When the etch step (*O)SiF3 + HF(g) + HF(g) → *OH + HF(g) + SiF4(g) (HF breaking the last Si-O back bond, with a second HF as the proton's relay; once the site has reacted with 2 HF) on α-cristobalite SiO2(101) with 4.9 NH2 per nm² (1.63 nm² cell) is calculated with HSE06-D3(BJ)//r2SCAN+rVV10 (remark: r2SCAN+rVV10 missed its lab check on barriers; a higher saddle may lie on the way; a lower path may exist; a proton is already shared or passed in the adsorbed state; other bonds change too; the surface is metastable, as it has a lower form), the activation energy Ea with respect to the adsorbed reactant state is 2.00 eV.

We ran rev-vdW-DF2//r2SCAN+rVV10 on the reaction GeH3SiH3(g) + H* → SiH3* + GeH4(g) (exchange with a surface group; the two bonds swap partners) at a surface Ge atom on H-terminated Ge(110) (periodic surface cell, 1.36 nm²) (remark: not checked against measurements) and found that its energy barrier measured from the adsorbed state is 2.00 eV, its ETS relative to separated reactants is 1.77 eV, its activation energy of the reverse reaction starting from the adsorbed products is 2.14 eV and its overall kinetic barrier for reaction and desorption (largest cumulative climb between any state and a later one) is 2.00 eV.